Ba2ZnTeSe5 (Cmc21, orthorhombic) by r2SCAN+rVV10 → mean electron effective mass 0.35 m_e
C13H13N3OS (P21, monoclinic) by r2SCAN+rVV10 → mean electron effective mass 3.30 m_e
TcPoF6 (C2/m, monoclinic) by r2SCAN+rVV10 → mean electron effective mass 7.70 m_e
Cs2RbHoF6 (P21/c) by r²SCAN → mean electron effective mass 0.49 m_e
KBaAsO4 (Pnma, orthorhombic) by r²SCAN → mean electron effective mass 0.46 m_e
Cs3LiP2O7 (C2221, orthorhombic) by r²SCAN → mean electron effective mass 0.47 m_e
AgCuBr4 (silver copper bromide) (C2/c, monoclinic) by r2SCAN+rVV10 → mean electron effective mass 1.10 m_e
Sr7TiN6 (strontium titanium nitride) (Pbcn, orthorhombic) by r²SCAN → mean electron effective mass 0.62 m_e
CsBaUO4 (cesium barium uranium oxide) (I4mm, tetragonal) by r2SCAN+U → mean electron effective mass 2.70 m_e
EuGe(PO4)2 (C2/m) by r²SCAN → mean electron effective mass 0.60 m_e
keatite (SiO2) (P43212) by r²SCAN → mean electron effective mass 0.54 m_e; vs experimental value: SiO2 (amorphous): electron mass 0.5 m_e (film, tunnelling effective mass, thermally grown thin oxide, Fowler-Nordheim tunnelling)
C3H4N2O2 (C2/c, monoclinic) by r2SCAN+rVV10 → mean electron effective mass 1.90 m_e
C14H9Cu2N5S2 (P-1, triclinic) by r2SCAN+rVV10 → mean electron effective mass 11.00 m_e
In3AsSe6 (P-1, triclinic) by r2SCAN+rVV10 → mean electron effective mass 0.34 m_e
LiAgSb2Se4 (P2/m, monoclinic) by r²SCAN → mean electron effective mass 0.18 m_e
Sr4Al6O12Se (I-43m) by r²SCAN → mean electron effective mass 0.42 m_e
Na2BiInSe4 (sodium bismuth indium selenide) (P2/m, monoclinic) by r2SCAN+rVV10 → mean electron effective mass 0.24 m_e
AgCu(SeO4)2 (P-1, triclinic) by r²SCAN → mean electron effective mass 4.80 m_e
antimony thiophosphate (P21/m, monoclinic) by r2SCAN+rVV10 → mean electron effective mass 0.79 m_e
Ba3SrN2F2 (Cm) by r²SCAN → mean electron effective mass 0.62 m_e
K2Ti(IO3)6 (R-3) by r²SCAN → mean electron effective mass 3.70 m_e
FrLi3S2 (francium lithium sulfide) (C2/m, monoclinic) by r²SCAN → mean electron effective mass 0.35 m_e
Y2OTe2 (C2/m, monoclinic) by r2SCAN+rVV10 → mean electron effective mass 0.33 m_e
RbK2InBr4 (rubidium potassium indium bromide) (P2/m, monoclinic) by r2SCAN+rVV10 → mean electron effective mass 0.65 m_e